Relaxed structures from a DFT study of the Σ27 (115)[1-10] symmetric tilt grain boundary in bcc Ta

They can include metastable forms and reference structures, such as a clean host or a free molecule. Learned potentials proposed many of the starting structures, and made any amorphous part.

The cleaved cell (Ta160, net moment 1.2 μB), relaxed in r2SCAN:
160
Lattice="9.3474 0 0 2.3369 12.1427 0 0 0 38.9912" pbc="T T F"
Ta 9.375 9.423 6.776
Ta 4.652 2.116 7.086
Ta 2.234 7.116 7.395
Ta 9.256 12.006 7.563
Ta 4.754 12.05 7.661
Ta 4.564 4.828 7.815
Ta 9.416 4.867 7.925
Ta 7.033 9.831 8.134
Ta 2.285 9.879 8.1
Ta 2.32 2.64 8.363
Ta 6.963 2.682 8.367
Ta 4.658 7.532 8.65
Ta 9.295 7.626 8.717
Ta 9.339 0.401 8.958
Ta 4.651 0.414 9.088
Ta 6.966 5.362 9.241
Ta 2.327 5.364 9.375
Ta 4.64 10.26 9.634
Ta 9.335 10.283 9.701
Ta 9.293 3.117 9.917
Ta 4.66 3.11 9.959
Ta 2.328 8.05 10.302
Ta 6.949 8.062 10.282
Ta 2.282 0.853 10.545
Ta 7.028 0.868 10.577
Ta 4.672 5.797 10.906
Ta 9.298 5.809 10.856
Ta 2.32 10.741 11.234
Ta 6.981 10.75 11.27
Ta 2.317 3.576 11.544
Ta 6.983 3.601 11.513
Ta 4.641 8.494 11.904
Ta 9.321 8.511 11.923
Ta 4.651 1.343 12.18
Ta 9.328 1.364 12.157
Ta 2.322 6.279 12.541
Ta 6.977 6.277 12.518
Ta 9.374 11.185 12.843
Ta 4.597 11.179 12.856
Ta 9.317 4.085 13.125
Ta 4.668 4.028 13.168
Ta 2.323 8.929 13.547
Ta 6.973 8.967 13.511
Ta 2.324 1.84 13.737
Ta 6.982 1.845 13.729
Ta 4.646 6.721 14.074
Ta 9.338 6.75 14.074
Ta 6.989 11.666 14.193
Ta 2.316 11.607 14.345
Ta 2.311 4.583 14.722
Ta 7.005 4.609 14.708
Ta 9.323 2.232 15.26
Ta 9.238 9.269 15.322
Ta 4.745 9.247 15.356
Ta 4.671 1.928 15.629
Ta 2.314 7.197 15.797
Ta 6.999 7.237 15.769
Ta 4.472 12.105 15.837
Ta 9.518 12.115 15.844
Ta 9.306 5.222 16.351
Ta 4.691 5.29 16.364
Ta 2.236 2.824 16.728
Ta 7.092 2.871 16.748
Ta 2.311 9.874 16.699
Ta 6.995 10.83 16.696
Ta 3.286 0.791 18.206
Ta 6.051 0.805 18.207
Ta 9.353 3.249 18.205
Ta 4.663 3.342 18.213
Ta 2.317 5.405 18.208
Ta 7.012 5.565 18.199
Ta 3.941 7.694 18.194
Ta 9.998 7.674 18.2
Ta 6.96 8.468 18.211
Ta 4.602 10.379 18.208
Ta 9.375 10.37 18.212
Ta 9.334 0.355 18.283
Ta 2.229 2.812 19.693
Ta 7.099 2.867 19.68
Ta 2.315 9.866 19.726
Ta 6.998 10.837 19.716
Ta 4.694 5.314 20.039
Ta 9.311 5.219 20.061
Ta 2.317 7.194 20.605
Ta 7.018 7.216 20.64
Ta 4.501 12.091 20.594
Ta 9.497 12.109 20.587
Ta 4.67 1.897 20.767
Ta 4.769 9.215 21.035
Ta 9.233 9.265 21.092
Ta 9.327 2.219 21.158
Ta 2.318 4.591 21.682
Ta 7.009 4.607 21.713
Ta 2.32 11.618 22.054
Ta 7.003 11.658 22.24
Ta 4.652 6.716 22.345
Ta 9.358 6.749 22.349
Ta 2.35 1.841 22.677
Ta 6.973 1.854 22.678
Ta 2.331 8.929 22.85
Ta 6.997 8.951 22.919
Ta 4.665 4.015 23.247
Ta 9.339 4.07 23.313
Ta 4.607 11.182 23.581
Ta 9.39 11.186 23.586
Ta 2.335 6.279 23.9
Ta 6.998 6.283 23.909
Ta 4.657 1.343 24.278
Ta 9.34 1.345 24.27
Ta 4.663 8.497 24.509
Ta 9.34 8.504 24.511
Ta 2.333 3.589 24.892
Ta 7 3.597 24.893
Ta 2.334 10.734 25.183
Ta 6.994 10.744 25.162
Ta 4.654 5.814 25.498
Ta 9.355 5.82 25.511
Ta 2.318 0.876 25.841
Ta 7.01 0.874 25.822
Ta 2.33 8.052 26.111
Ta 7 8.051 26.131
Ta 4.656 3.123 26.441
Ta 9.349 3.121 26.467
Ta 4.661 10.296 26.732
Ta 9.343 10.288 26.727
Ta 2.334 5.36 27.109
Ta 7.002 5.367 27.08
Ta 4.665 0.396 27.408
Ta 9.34 0.401 27.392
Ta 4.66 7.585 27.739
Ta 9.347 7.583 27.739
Ta 6.997 2.634 28.042
Ta 2.333 2.648 28.076
Ta 7 9.823 28.333
Ta 2.33 9.821 28.364
Ta 4.639 4.881 28.733
Ta 9.37 4.887 28.738
Ta 9.341 12.059 29.037
Ta 4.667 12.058 29.051
Ta 7.002 7.121 29.331
Ta 2.333 7.118 29.398
Ta 4.66 2.178 29.623
Ta 9.347 2.186 29.622
Ta 4.669 9.359 29.931
Ta 9.336 9.356 29.922
Ta 7.004 4.426 30.197
Ta 2.328 4.395 30.375
Ta 2.314 11.649 30.595
Ta 7.02 11.625 30.592
Ta 4.693 6.639 30.936
Ta 9.316 6.639 30.94
Ta 2.328 1.735 31.123
Ta 6.997 1.655 31.143
Ta 2.327 9.001 31.346
Ta 7.005 8.914 31.437
Ta 4.774 3.879 31.655
Ta 9.227 3.881 31.662
Ta 9.328 11.017 31.942
Ta 4.679 11.06 31.913
Ta 7.004 6.118 32.215

The cleaved cell (Ta160, net moment 1.4 μB), relaxed in r2SCAN:
160
Lattice="9.3474 0 0 2.3369 12.1427 0 0 0 38.9912" pbc="T T F"
Ta 4.663 1.309 6.582
Ta 8.4 11.332 7.642
Ta 5.61 11.308 7.659
Ta 7.026 8.816 7.768
Ta 2.313 8.892 7.782
Ta 2.272 1.754 7.949
Ta 7.055 1.773 7.948
Ta 4.68 3.554 8.172
Ta 4.724 6.559 8.332
Ta 9.33 6.724 8.407
Ta 2.33 11.608 8.468
Ta 2.193 4.562 8.826
Ta 7.153 4.624 8.769
Ta 4.565 9.277 9.175
Ta 9.454 9.354 9.214
Ta 4.664 1.087 9.396
Ta 9.343 2.184 9.488
Ta 2.36 7.164 9.826
Ta 6.995 7.197 9.854
Ta 4.585 12.035 10.197
Ta 9.428 12.056 10.199
Ta 7.005 10.253 10.276
Ta 9.341 4.915 10.434
Ta 4.687 4.933 10.497
Ta 2.341 9.89 10.778
Ta 2.455 2.656 10.914
Ta 6.874 2.685 10.876
Ta 4.67 7.606 11.411
Ta 9.362 7.608 11.404
Ta 9.345 0.441 11.75
Ta 4.672 0.422 11.972
Ta 2.321 5.339 12.022
Ta 7.031 5.373 12.019
Ta 4.699 10.27 12.393
Ta 9.322 10.282 12.406
Ta 9.341 3.138 12.606
Ta 4.671 3.15 12.67
Ta 2.342 8.074 13.035
Ta 7.01 8.105 12.985
Ta 2.272 0.895 13.295
Ta 7.07 0.899 13.296
Ta 4.681 5.829 13.62
Ta 9.343 5.837 13.629
Ta 2.34 10.745 13.954
Ta 7.007 10.746 14.042
Ta 2.343 3.6 14.222
Ta 7.002 3.616 14.217
Ta 4.678 8.512 14.618
Ta 9.345 8.519 14.614
Ta 4.674 1.348 14.851
Ta 9.343 1.367 14.852
Ta 2.345 6.281 15.224
Ta 7.006 6.288 15.218
Ta 4.612 11.196 15.571
Ta 9.408 11.193 15.573
Ta 9.342 4.086 15.791
Ta 4.677 4.039 15.882
Ta 7.012 8.951 16.213
Ta 2.338 8.941 16.274
Ta 2.35 1.868 16.434
Ta 6.992 1.876 16.445
Ta 4.662 6.731 16.778
Ta 9.364 6.761 16.777
Ta 7.013 11.676 16.911
Ta 2.332 11.626 17.074
Ta 2.321 4.614 17.44
Ta 7.022 4.626 17.412
Ta 9.342 2.244 17.959
Ta 4.778 9.248 18.084
Ta 9.252 9.276 18.06
Ta 4.682 1.942 18.348
Ta 2.333 7.219 18.521
Ta 7.02 7.237 18.493
Ta 4.503 12.122 18.539
Ta 9.524 12.135 18.544
Ta 4.706 5.322 19.077
Ta 9.319 5.253 19.067
Ta 2.245 2.831 19.433
Ta 7.114 2.892 19.443
Ta 2.336 9.891 19.412
Ta 7.015 10.859 19.412
Ta 9.359 0.378 20.916
Ta 3.301 0.814 20.918
Ta 6.071 0.832 20.916
Ta 9.368 3.28 20.912
Ta 4.678 3.363 20.911
Ta 2.335 5.433 20.921
Ta 7.021 5.586 20.927
Ta 3.969 7.714 20.928
Ta 10.025 7.706 20.926
Ta 6.994 8.497 20.921
Ta 4.622 10.402 20.926
Ta 9.399 10.402 20.924
Ta 2.245 2.845 22.397
Ta 7.115 2.9 22.376
Ta 2.335 9.894 22.442
Ta 7.017 10.865 22.425
Ta 4.706 5.318 22.755
Ta 9.32 5.251 22.771
Ta 7.189 0.007 23.286
Ta 2.328 7.223 23.326
Ta 4.505 12.135 23.295
Ta 7.014 7.248 23.359
Ta 4.684 1.952 23.487
Ta 4.78 9.275 23.786
Ta 9.245 9.292 23.804
Ta 9.34 2.268 23.88
Ta 2.322 4.622 24.397
Ta 7.018 4.634 24.418
Ta 2.331 11.661 24.776
Ta 7.012 11.693 24.933
Ta 4.657 6.745 25.05
Ta 9.361 6.769 25.064
Ta 2.367 1.883 25.398
Ta 6.976 1.893 25.39
Ta 2.334 8.965 25.565
Ta 7.009 8.991 25.63
Ta 4.675 4.056 25.94
Ta 9.342 4.109 26.035
Ta 4.628 11.235 26.282
Ta 9.389 11.234 26.286
Ta 2.345 6.305 26.591
Ta 6.998 6.306 26.591
Ta 9.343 1.405 26.947
Ta 4.67 1.373 26.974
Ta 4.675 8.549 27.182
Ta 9.345 8.56 27.192
Ta 2.345 3.612 27.618
Ta 7 3.624 27.62
Ta 2.337 10.782 27.863
Ta 7.009 10.802 27.858
Ta 4.679 5.827 28.244
Ta 9.34 5.853 28.242
Ta 2.36 0.908 28.566
Ta 6.984 0.906 28.564
Ta 2.332 8.08 28.824
Ta 7.014 8.075 28.827
Ta 4.673 3.149 29.232
Ta 9.346 3.15 29.199
Ta 4.683 10.324 29.458
Ta 9.335 10.32 29.465
Ta 2.338 5.368 29.84
Ta 7.004 5.375 29.859
Ta 9.345 0.464 30.041
Ta 4.678 0.474 30.18
Ta 9.35 7.625 30.429
Ta 4.668 7.656 30.394
Ta 2.313 2.673 30.797
Ta 7.033 2.674 30.795
Ta 2.341 9.916 31.049
Ta 7.006 9.972 31.028
Ta 4.665 4.997 31.237
Ta 9.346 4.896 31.32
Ta 4.593 12.03 31.587
Ta 9.433 12.028 31.585
Ta 2.347 7.247 31.804
Ta 6.994 7.296 31.8
Ta 9.345 2.121 32.071
Ta 9.349 9.338 32.396
Ta 4.673 9.36 32.409
